{"compound": "O dangling bond (backed by two Hf) with Cl in place of the O near the interface of amorphous HfO2 on monolayer WSe2", "system": "1.5 Å into the amorphous HfO2 from interface 1", "method": "r2SCAN+rVV10", "remark": "one site in one model; shallow levels aren't counted", "stable charge across the gap of monolayer WSe2 [e]": 0.00}
{"compound": "twofold-coordinated O with a dangling bond (bonded to two Al) near the a-Al2O3/monolayer-WSe2 interface", "system": "1.5 Å into the amorphous Al2O3 from interface 1", "method": "HISS", "remark": "one site in one model; shallow levels aren't counted; a metastable neutral radical may be missing", "stable charge across the gap of monolayer WSe2 [e]": -1}